Simulation summary

SnSi₆C [Pm, no. 6], (100) biaxial strain, ε = -2.25%
functional: GGA-PBEsol
energy relative to the unstrained cell: 13.67 meV/atom
mean in-plane stress, positive in tension: -5.489 GPa

GaInBP₃ [P3m1, no. 156], (0001) biaxial strain, ε = -1%
functional: MACE-MPA-0 (machine-learned potential)
energy relative to the unstrained cell: 1.581 meV/atom
mean in-plane stress, positive in tension: -1.300 GPa

Ca₂NI [P6₃/mmc, no. 194], (101̄0) biaxial strain, ε = +1%
functional: CHGNet 0.3.0 (machine-learned potential)
energy relative to the unstrained cell: 1.120 meV/atom
mean in-plane stress, positive in tension: 0.790 GPa

LuNaO₂ [P6₃/mmc, no. 194], -1% axial strain in the [11̄00] direction
functional: r2SCAN+rVV10
energy relative to the unstrained cell: 0.977 meV/atom
uniaxial stress, positive in tension: -2.398 GPa

parascandolaite (potassium magnesium fluoride), under +2.25% shear between [001] and [110]
functional: DFT-LDA
energy relative to the unstrained cell: 0.954 meV/atom
shear stress: 1.104 GPa

LiRbBr₂ [Immm, no. 71], +1.5% strain along [100], no Poisson relaxation
functional: MACE-MPA-0 (machine-learned potential)
energy relative to the unstrained cell: 0.630 meV/atom
uniaxial stress, positive in tension: 0.399 GPa

Rb2KTeH [P4/mmm], +1% uniaxial strain along [100]
functional: r2SCAN+D3(BJ)-ATM
energy relative to the unstrained cell: 0.358 meV/atom
uniaxial stress, positive in tension: 0.345 GPa

Pb₂Au₂LiNaTe₄ [P2, no. 3], -3% axial strain in the [100] direction
functional: GGA-PBEsol
energy relative to the unstrained cell: 2.153 meV/atom
uniaxial stress, positive in tension: -0.757 GPa

BN (boron nitride) [F4̄3m, no. 216], (110) biaxial strain, ε = +0.8%
functional: PET-MAD-S 1.6 (machine-learned potential)
energy relative to the unstrained cell: 2.344 meV/atom
mean in-plane stress, positive in tension: 7.772 GPa

3R-tungsten disulfide [R3m, no. 160], (0001) biaxial strain, ε = +4.5%
functional: PET-OMat-S+D3(BJ) (machine-learned potential)
energy relative to the unstrained cell: 56.05 meV/atom
mean in-plane stress, positive in tension: 10.91 GPa

PbCa₂Br₆ [C2/m, no. 12], (001) biaxial strain, ε = +2.4%
functional: rVV10
energy relative to the unstrained cell: 3.671 meV/atom
mean in-plane stress, positive in tension: 0.703 GPa

SbTe₅ [P2/m, no. 10], (001) biaxial strain, ε = +3%
functional: PET-OMAD-S (machine-learned potential)
energy relative to the unstrained cell: 2.992 meV/atom
mean in-plane stress, positive in tension: 0.449 GPa

MnNb₄ [I4/m, no. 87], (001) in-plane biaxial strain of +3%, no out-of-plane cell relaxation
functional: PET-MAD-S 1.6 (machine-learned potential)
energy relative to the unstrained cell: 32.20 meV/atom
mean in-plane stress, positive in tension: 9.774 GPa

MgZr₂ScN [P4/mmm, no. 123], (001) biaxial strain, ε = +2.4%
functional: PET-OMat-S (machine-learned potential)
energy relative to the unstrained cell: 15.90 meV/atom
mean in-plane stress, positive in tension: 5.489 GPa

Al₂NaS₃I [Cm, no. 8], (001) in-plane biaxial strain of -2.25%, no out-of-plane cell relaxation
functional: r2SCAN meta-GGA
energy relative to the unstrained cell: 7.061 meV/atom
mean in-plane stress, positive in tension: -1.986 GPa

SiO₂ (silica) [Ibam, no. 72], -1.2% axial strain in the [100] direction
functional: r2SCAN meta-GGA
energy relative to the unstrained cell: 0.319 meV/atom
uniaxial stress, positive in tension: -0.693 GPa

Cd₄MgO₅ [I4̄, no. 82], -0.75% axial strain in the [001] direction
functional: r2SCAN meta-GGA
energy relative to the unstrained cell: 0.076 meV/atom
uniaxial stress, positive in tension: -0.207 GPa

In₂BP₃ [I4̄m2, no. 119], (001) biaxial strain, ε = -1%
functional: GGA-PBEsol
energy relative to the unstrained cell: 1.733 meV/atom
mean in-plane stress, positive in tension: -1.315 GPa

Al₂CaTe₄ [P4/nbm, no. 125], (001) biaxial strain, ε = +0.5%
functional: WC
energy relative to the unstrained cell: 0.205 meV/atom
mean in-plane stress, positive in tension: 0.297 GPa

InIr₂Y₂ [Immm, no. 71], (100) biaxial strain, ε = -3%
functional: PET-OMAD-S (machine-learned potential)
energy relative to the unstrained cell: 21.26 meV/atom
mean in-plane stress, positive in tension: -5.718 GPa

Ag₃Zr₆TiHf₂ [Cmmm, no. 65], (001) in-plane biaxial strain of +3%, no out-of-plane cell relaxation
functional: SevenNet-l3i5 (machine-learned potential)
energy relative to the unstrained cell: 20.77 meV/atom
mean in-plane stress, positive in tension: 4.881 GPa

Mg3BN3 [P4/mmm], -1.2% uniaxial strain along [001]
functional: DFT-LDA
energy relative to the unstrained cell: 1.290 meV/atom
uniaxial stress, positive in tension: -3.240 GPa

SnGeSe₄ [C2/m, no. 12], (100) biaxial strain, ε = +0.75%
functional: optB88-vdW
energy relative to the unstrained cell: 0.884 meV/atom
mean in-plane stress, positive in tension: 0.726 GPa

Bi₄Se₃O₄ [Amm2, no. 38], (010) biaxial strain, ε = -2.4%
functional: SevenNet-0 (machine-learned potential)
energy relative to the unstrained cell: 7.322 meV/atom
mean in-plane stress, positive in tension: -2.463 GPa

Sb₂ScAlO₆ [R3m, no. 160], under +0.75% shear between [11̄00] and [0001]
functional: r2SCAN meta-GGA
energy relative to the unstrained cell: 0.064 meV/atom
shear stress: 0.193 GPa

wurtzite InP [P63mc], -0.75% uniaxial strain along [1-100]
functional: GFN1-xTB (tight binding)
energy relative to the unstrained cell: 0.343 meV/atom
uniaxial stress, positive in tension: -0.545 GPa

AgNa₂Cl₃ [Immm, no. 71], (001) biaxial strain, ε = +2%
functional: PET-OMat-S+D3(BJ) (machine-learned potential)
energy relative to the unstrained cell: 2.727 meV/atom
mean in-plane stress, positive in tension: 1.012 GPa

α-PbO2 [Pbcn], +1% uniaxial strain along [100], other dimensions held
functional: r2SCAN meta-GGA
energy relative to the unstrained cell: 0.840 meV/atom
uniaxial stress, positive in tension: 1.948 GPa

RbAlPH [P63mc], +1.5% biaxial strain in the (0001) plane
functional: DFT-LDA
energy relative to the unstrained cell: 2.922 meV/atom
mean in-plane stress, positive in tension: 1.645 GPa

TlPF6 [R-3m], +0.8% biaxial strain in the (0001) plane
functional: GGA-PBEsol
energy relative to the unstrained cell: 0.176 meV/atom
mean in-plane stress, positive in tension: 0.228 GPa

AgAlO₂ (silver aluminate) [P6₃/mmc, no. 194], (112̄0) biaxial strain, ε = +0.75%
functional: CHGNet 0.3.0 (machine-learned potential)
energy relative to the unstrained cell: 1.014 meV/atom
mean in-plane stress, positive in tension: 1.922 GPa

Bi₂Se₂IBr [Pm, no. 6], +2.4% strain along [001], no Poisson relaxation
functional: rVV10
energy relative to the unstrained cell: 2.648 meV/atom
uniaxial stress, positive in tension: 1.014 GPa